Simulation summary

rhombohedral Sb2Te3 in R-3m, Ir on Sb's site
functional: DD-RSH-CAM
remark: this method missed its lab check
only thermodynamically stable charge state: 0.00 e

Mg3CdTe4 in P-43m, interstitial Li, an ordered alloy
functional: DD-RSH-CAM
remark: the carriers may be the host's own; a lower state may be missing; a further charge may be stable; this method missed its lab check
only thermodynamically stable charge state: 1 e

cubic ordered Ga₀.₇₅Al₀.₂₅P in P4̄3m, substitutional Er impurity at the Ga site, atomically ordered alloy
functional: DD-RSH-CAM
only thermodynamically stable charge state: 0.00 e

cubic ordered In₀.₂₅Al₀.₇₅P in P4̄3m, substitutional Sc impurity at the In site, atomically ordered alloy
functional: r2SCAN with HSE06 band edges
only thermodynamically stable charge state: 0.00 e

GaAlSb2 in P-4m2, interstitial Pd, an ordered alloy
functional: r2SCAN+rVV10 with HSE06 band edges
remark: a lower state may be missing; a further charge may be stable
only thermodynamically stable charge state: 0.00 e

monoclinic diarsenic tritelluride, substitutional Rh impurity at the As site, 4i site, CN = 6 (Te), mean d = 2.87 Å
functional: r2SCAN+rVV10 with HSE06 band edges
remark: a further charge may be stable; this method missed its lab check
only thermodynamically stable charge state: 0.00 e

rhombohedral dibismuth tritelluride, substitutional Mo impurity at the Bi site
functional: r2SCAN+rVV10 with HSE06 band edges
remark: a further charge may be stable; this method missed its lab check
only thermodynamically stable charge state: 0.00 e

cubic ordered Ga₀.₈₇₅Al₀.₁₂₅As in F4̄3m, substitutional B impurity at the Al site, atomically ordered alloy
functional: HSE
only thermodynamically stable charge state: 0.00 e